First-principles data

At the r2SCAN meta-GGA level, a MgCd4S3Se2(11-20) slab (R3m) (6.3 Å thick) shows a VBM depth below vacuum of 6.03 eV.
According to HSE06+D3(BJ), a sheet of Ti2Sn3S4Se6 (Cm) (1 layer) (remark: doubtful) has a VBM depth below vacuum of 6.33 eV.
According to DFT-LDA, the (11-20) surface of Rb2LiIrH6 (P-3m1) (8.9 Å film) has a VBM depth below vacuum of 4.21 eV.
According to HSE06 hybrid DFT, a perovskite calcium ruthenium trioxide(001) slab (5.3 Å thick) has a VBM depth below vacuum of 4.49 eV.
At the rev-vdW-DF2 level, a K2PbSnAs2(11-20) slab (P3m1) (6.3 Å thick) shows a VBM depth below vacuum of 3.53 eV.
According to r2SCAN meta-GGA, a (110)-oriented surface of barium pyrovanadate (Ba2V2O7) (C2/m) (12.3 Å thick) has a VBM depth below vacuum of 5.93 eV.
At the r²SCAN+D3(BJ)-ATM level, a Cs3H2F(001) slab (Immm) (19.6 Å thick) shows a VBM depth below vacuum of 3.14 eV.
According to r²SCAN+rVV10, a sheet of ZrS2 has a VBM depth below vacuum of 6.80 eV.
At the TASK level, an ordered PbS0.5Se0.5(100) slab (P4/nmm) (13.0 Å thick) shows a VBM depth below vacuum of 4.56 eV.
At the HISS level, a sheet of Ga2Te5 (Cmc21) (2 layers) (remark: doubtful) shows a VBM depth below vacuum of 5.31 eV.
At the GGA-PBEsol level, a K2NaCrH6(110) slab (Fm-3m) (11.4 Å thick) shows a VBM depth below vacuum of 4.09 eV.
At the DFT-LDA level, the (100) surface of Sr2Cu2ZnO2S2 (I4/mmm) (4.0 Å film) shows a VBM depth below vacuum of 2.53 eV.
At the GGA-PBEsol level, a Ba4PbAt4(001) slab (C2/m) (10.6 Å thick) shows a VBM depth below vacuum of 3.23 eV.
At the r2SCAN meta-GGA level, an atomically thin sheet of Hf3TiS4Se4 shows a VBM depth below vacuum of 6.05 eV.
According to r2SCAN meta-GGA, the (100) surface of Cs3Rb2I5 (C2/m) (22.9 Å film) has a VBM depth below vacuum of 5.01 eV.
According to r²SCAN+rVV10, a CoAsTe(001) slab (P213) (5.9 Å thick) has a VBM depth below vacuum of 4.94 eV.